Calculated properties

- BaNd2CoS5 (I4/mcm): r2SCAN meta-GGA (remark: 4f moments left out; the magnetic order is undecided) maximum local magnetic moment 2.29 Bohr magnetons, magnetization 0.17 T